{"compound": "Zr(CH3)2Cp2 adsorbed on Al-terminated D023-ZrAl3(110)", "method": "detailed balance with unit sticking on r2SCAN+rVV10//rev-vdW-DF2", "remark": "the same calculation in rev-vdW-DF2 missed its lab check on binding energies", "log10 of the desorption rate constant in s⁻¹ (200 °C)": 9.9, "log10 of the desorption rate constant in s⁻¹ (300 °C)": 11.3, "log10 of the desorption rate constant in s⁻¹ (400 °C)": 12.3}
{"compound": "Al(CH3)3 on Rh(100)", "method": "detailed balance with unit sticking on r2SCAN+rVV10//rev-vdW-DF2", "remark": "the same calculation in rev-vdW-DF2 missed its lab check on binding energies", "log10 of the desorption rate constant in s⁻¹ (200 °C)": -10.6, "log10 of the desorption rate constant in s⁻¹ (300 °C)": -5.5, "log10 of the desorption rate constant in s⁻¹ (400 °C)": -1.9}
{"compound": "NH3 adsorbed on Al/Cu-terminated η2-CuAl(001) (axes b < c < a)", "method": "detailed balance with unit sticking on rev-vdW-DF2", "remark": "this method missed its lab check on binding energies", "log10 of the desorption rate constant in s⁻¹ (200 °C)": 4.6, "log10 of the desorption rate constant in s⁻¹ (300 °C)": 6.4, "log10 of the desorption rate constant in s⁻¹ (400 °C)": 7.7}
{"compound": "H2O(ads) on NiAl(100) with Al termination", "method": "detailed balance with unit sticking on RPBE//rev-vdW-DF2", "remark": "the same calculation in rev-vdW-DF2 missed its lab check on binding energies", "log10 of the desorption rate constant in s⁻¹ (200 °C)": 10.5, "log10 of the desorption rate constant in s⁻¹ (300 °C)": 11.3, "log10 of the desorption rate constant in s⁻¹ (400 °C)": 11.8}